Calculated properties

| crystal | space group | case | functional | E_vac − E_VBM [eV] |
|---|---|---|---|---|
| CsRbBr₂F₂(110) | I4mm | slab thickness = 11.8 Å | MS0 | 6.08 |
| KLi2F3 | I4/mmm | (100) surface, 7.5 Å film | N12-SX | 8.55 |